Calculated properties

Task: estimate the DD-PBE0 on HSE06 geometries result for the vacancy-H pair ($\mathrm{Vac_{N}}$–$\mathrm{H_{i}}$) in alpha-GaN (charge +1, spin 1/2, about Cs symmetry, nucleus: Ga with 1 H at 1.79 Å and 3 N at 1.90 to 1.93 Å, 3.43 Å from the atom with the most spin) (remark: this charge is never the stable one; the isotropic part lacks core polarization).
Answer: gallium-69 contact hyperfine constant 56.5 MHz and axial hyperfine coupling constant b of ⁶⁹Ga (with A∥ = a + 2b) 6.06 MHz

Q: What does DD-PBE0 on HSE06 geometries give for interstitial O in beta-Ga2O3 in C2/m (charge +1, spin 1/2, about C1 symmetry, nucleus: Ga with 4 O at 1.79 to 2.05 Å, 2.39 Å from the atom with the most spin) (remark: the isotropic part lacks core polarization)?
A: The gallium-69 contact hyperfine constant is -6.51 MHz and the axial hyperfine coupling constant b of ⁶⁹Ga (with A∥ = a + 2b) is 1.03 MHz.

Q: What does DD-PBE0 on HSE06 geometries give for Ga on Zn's site next to a vacancy of In in InGaZnO4 in P2/m (Ga and Zn ordered in rows, charge -1, spin 1/2, on the In site with 6 O at a mean 2.19 Å, about Cs symmetry, nucleus: Ga with 5 O at 1.87 to 2.17 Å, 3.7 Å from the atom with the most spin, mean of 2 alike) (remark: the isotropic part lacks core polarization)?
A: The gallium-69 contact hyperfine constant is -2.85 MHz and the axial hyperfine coupling constant b of ⁶⁹Ga (with A∥ = a + 2b) is 0.38 MHz.

Q: What does PBEsol on HSE06 geometries give for a vacancy of Ga in zinc-blende GaAs in F-43m (charge -1, spin 1, about C3v symmetry, nucleus: Ga with 4 As at 2.45 to 2.46 Å, 4.86 Å from the atom with the most spin, mean of 3 alike) (remark: probably depends on the cell's size; the isotropic part lacks core polarization)?
A: The gallium-69 contact hyperfine constant is -5.01 MHz and the axial hyperfine coupling constant b of ⁶⁹Ga (with A∥ = a + 2b) is -0.13 MHz.